DFT results

Within DFT-HSE06, BaSrZrPdO₆ (F4̄3m) is found to have an elastic Debye temperature θD of 552.4 K.

Ir₂RhAl₃ (Cmmm) was studied in DFT-PBEsol, where its elastic Debye temperature θD equals 434.4 K.